Computed values

r²SCAN gives Cr3HfN2 [P4mm] (remark: doubtful) a density of electronic states g(E) within roughly 0.2 eV on either side of the Fermi level of 0.379 states/eV per atom, a spin polarization P close to the Fermi level of -12.38 %, a modulus of rigidity (Hill average) of 146.3 GPa, an E_Hill of 323.8 GPa, an elastic constant C11 of 340.1 GPa and an elastic constant C12 of 48.01 GPa.
MGGAC predicts that AgFePd3 [Cmcm] has a density of electronic states g(E) within roughly 0.2 eV on either side of the Fermi level of 0.482 states/eV per atom, a spin polarization P close to the Fermi level of -53.20 % and a maximum site-projected spin moment of 3.507 μ_B.
LDA gives GeMn8 [I4/mmm] (+1.6% biaxial strain in the (001) plane, other dimensions held) a density of electronic states g(E) within roughly 0.2 eV on either side of the Fermi level of 1.241 states/eV per atom.
SCAN predicts that Co2Si4VW2 [P3m1] has a density of electronic states g(E) within roughly 0.2 eV on either side of the Fermi level of 0.263 states/eV per atom.
PBEsol gives FeCu2Ga3 [P4/mmm] a density of electronic states g(E) within roughly 0.2 eV on either side of the Fermi level of 0.262 states/eV per atom, a modulus of rigidity (Hill average) of 52.84 GPa, an E_Hill of 141.0 GPa, an elastic constant C11 of 194.4 GPa, an elastic constant C12 of 120.7 GPa and an elastic constant C13 of 116.3 GPa.
rMS-RPBEl gives BaPtSi3 [I4mm] (-4.5% biaxial strain in the (001) plane, other dimensions held) a density of electronic states g(E) within roughly 0.2 eV on either side of the Fermi level of 0.279 states/eV per atom, an E(ε) − E(0) of 64.69 meV atom⁻¹ and a half-trace of the in-plane stress tensor (compression negative) of -12.95 GPa.
PBEsol gives WNb6 [I4/mmm] (remark: doubtful) a density of electronic states g(E) within roughly 0.2 eV on either side of the Fermi level of 1.251 states/eV per atom.
r2SCAN+D3(BJ) gives indium bismuthide [P-6m2] (remark: doubtful: it relaxed to a cell whose proportions differ from the given one's by over 8%) a density of electronic states g(E) within roughly 0.2 eV on either side of the Fermi level of 0.500 states/eV per atom and an average Fermi velocity of 11.15 10⁵ m/s.
r²SCAN gives Ca2Pd3AgGa4 [P-4m2] (+1% biaxial strain in the (001) plane) a density of electronic states g(E) within roughly 0.2 eV on either side of the Fermi level of 0.525 states/eV per atom and a half-trace of the in-plane stress tensor (compression negative) of 0.293 GPa.
WC gives Al6Cu [I4/mmm] (-2.25% biaxial strain in the (001) plane, other dimensions held) a density of electronic states g(E) within roughly 0.2 eV on either side of the Fermi level of 0.352 states/eV per atom.
BLYP gives Al4Cu5Pt [P3m1] (-3.6% biaxial strain in the (0001) plane) (remark: doubtful) a density of electronic states g(E) within roughly 0.2 eV on either side of the Fermi level of 0.300 states/eV per atom.
HSE06 predicts that AuK2 [P6/mmm] (on the lattice of K2Cu) has a density of electronic states g(E) within roughly 0.2 eV on either side of the Fermi level of 0.334 states/eV per atom, an average Fermi velocity of 7.617 10⁵ m/s, an elastic constant C11 of 4.69 GPa, an elastic constant C12 of 16.03 GPa, an elastic constant C13 of -1.16 GPa and an elastic constant C33 of 20.12 GPa.